{"compound": "A-type Y2O3", "space_group": "P-3m1", "system": "(0001) surface, 5.9 Å film", "method": "r²SCAN", "CBM depth below vacuum [eV]": 2.2, "experiment": "Y2O3 (Ia-3): electron affinity 1.84 eV"}
{"compound": "S5SeTiZr", "space_group": "Pm", "system": "sheet, 1 layer", "method": "vdW-DF-cx", "remark": "doubtful", "CBM depth below vacuum [eV]": 5.3}
{"compound": "(11-20)-oriented BiP surface", "space_group": "R3m", "system": "10.2 Å film", "method": "PBEsol", "CBM depth below vacuum [eV]": 4.3}
{"compound": "CdSbS2Br", "space_group": "C2/m", "system": "(010) surface, 5.9 Å film", "method": "PBEsol", "CBM depth below vacuum [eV]": 4.8}